DFT results

r²SCAN-D4//ωB97X-D3(BJ) run on gaseous NbPhF4, name: tetrafluoro(phenyl)niobium (remark: not checked against measurements) finished: VIE = 9.60 eV, ionization energy (adiabatic) = 9.18 eV, E(neutral) − E(anion) with both at the neutral equilibrium geometry = 1.05 eV, EA (adiabatic) = 1.57 eV, anion vertical detachment energy = 1.97 eV
LC-ωPBE-D3(BJ)/SMD//B3LYP-D4 run on H3PO4-mediated Ga–P bond scission in the GaP model cluster Ga(OH)2(H2O)-PH2 in water, 3 extra explicit H2O, [etchant] = 1 M, incoming ligand coordinates to the metal first (remark: this method missed its lab check; the metal has fewer neighbors than in many solids, so may react far more easily than its film; the metal may hold too few waters; ωB97M-V's barriers on metals are below measured ones) finished: log10 of the Eyring rate constant per bond (s⁻¹) at 25 °C and 1 M etchant = 2.9